Simulation summary

| Crystal | Space group | Method | Enthalpy of formation [eV atom⁻¹] |
|---|---|---|---|
| C₅GeSi₄ | No. 119 | DFT (PBE) | -0.13 |